{"formula": "KCoO2", "sg": "P4/nmm", "xc": "DFT (r2SCAN)", "net magnetic moment [μB per atom]": 0.00}
{"formula": "PtIr2Mn5Te2", "sg": "No. 129", "xc": "DFT (r2SCAN)", "net magnetic moment [μB per atom]": 0.00}
{"formula": "Mn2Y2O3Se2", "sg": "No. 139", "xc": "DFT (r2SCAN)", "net magnetic moment [μB per atom]": 0.00}
{"formula": "SrGeO4H2", "sg": "I-42d", "xc": "DFT (r2SCAN)", "net magnetic moment [μB per atom]": 0.00}
{"formula": "FeMgNaAs2", "sg": "No. 156", "xc": "DFT (r2SCAN)", "net magnetic moment [μB per atom]": 0.00}
{"formula": "Co2NiMg2Se5", "sg": "No. 115", "xc": "DFT (r2SCAN)", "net magnetic moment [μB per atom]": 0.00}
{"formula": "Ga4Cu3Ni8Mn5", "sg": "No. 107", "xc": "DFT (PBE)", "net magnetic moment [μB per atom]": 1.01}
{"formula": "TaRe", "sg": "Pm-3m", "xc": "DFT (r2SCAN)", "net magnetic moment [μB per atom]": 0.00}
{"formula": "B2 AlNi", "xc": "DFT (r2SCAN)", "net magnetic moment [μB per atom]": 0.00}
{"formula": "CsCl-type CoSi", "xc": "DFT (r2SCAN)", "net magnetic moment [μB per atom]": 0.46}
{"formula": "Co4MnSiB2", "sg": "No. 140", "xc": "DFT (r2SCAN)", "net magnetic moment [μB per atom]": 0.00}
{"formula": "CrAcO3", "sg": "No. 221", "xc": "r2SCAN+U", "net magnetic moment [μB per atom]": 0.00}
{"formula": "half-Heusler NiMnAs", "xc": "DFT (r2SCAN)", "net magnetic moment [μB per atom]": 1.34}
{"formula": "LiFe2F6", "sg": "P42nm", "xc": "r2SCAN+U", "net magnetic moment [μB per atom]": 0.00}
{"formula": "GaMn2NaO4", "sg": "No. 31", "xc": "DFT (r2SCAN)", "net magnetic moment [μB per atom]": 0.00}
{"formula": "La2CuNiO5", "sg": "P4/mmm", "xc": "DFT (r2SCAN)", "net magnetic moment [μB per atom]": 0.00}
{"formula": "Ni3Mn2Ge", "sg": "No. 123", "xc": "DFT (r2SCAN)", "net magnetic moment [μB per atom]": 1.58}
{"formula": "MnFeCo2", "sg": "Fm-3m", "xc": "DFT (r2SCAN)", "net magnetic moment [μB per atom]": 2.28}
{"formula": "Ni3CuO4", "sg": "No. 129", "xc": "PBE+U", "net magnetic moment [μB per atom]": 0.00}
{"formula": "scheelite SrWO4", "sg": "I41/a", "xc": "DFT (r2SCAN)", "net magnetic moment [μB per atom]": 0.00}
{"formula": "Co4Mn2SiB", "sg": "No. 123", "xc": "DFT (r2SCAN)", "net magnetic moment [μB per atom]": 1.13}
{"formula": "Co15Ac2Br2", "sg": "No. 147", "xc": "DFT (r2SCAN)", "remark": "the magnetic order is undecided", "net magnetic moment [μB per atom]": 1.42}
{"formula": "BaFeON", "sg": "P21", "xc": "DFT (r2SCAN)", "net magnetic moment [μB per atom]": 0.00}
{"formula": "Be4Co3S7", "sg": "R3m", "xc": "DFT (r2SCAN)", "net magnetic moment [μB per atom]": 0.00}
{"formula": "BaCoO2", "sg": "I-42d", "xc": "DFT (r2SCAN)", "net magnetic moment [μB per atom]": 0.00}
{"formula": "MnLaSbO", "sg": "No. 129", "xc": "r2SCAN+rVV10", "net magnetic moment [μB per atom]": 0.00}
{"formula": "TcBa2O4", "sg": "No. 139", "xc": "DFT (r2SCAN)", "net magnetic moment [μB per atom]": 0.00}
{"formula": "Heusler Pd2MnAl", "sg": "Fm-3m", "xc": "DFT (r2SCAN)", "remark": "the magnetic order is undecided", "net magnetic moment [μB per atom]": 1.09}
{"formula": "Mn2Co3Ni2Ga", "sg": "P4mm", "xc": "DFT (r2SCAN)", "net magnetic moment [μB per atom]": 1.72}
{"formula": "Cr2NdAsO", "sg": "No. 141", "xc": "DFT (r2SCAN)", "remark": "4f moments left out", "net magnetic moment [μB per atom]": 0.00}
{"formula": "CrNiO3", "sg": "No. 155", "xc": "r2SCAN+U", "net magnetic moment [μB per atom]": 0.80}
{"formula": "LiF", "sg": "No. 194", "xc": "DFT (r2SCAN)", "net magnetic moment [μB per atom]": 0.00}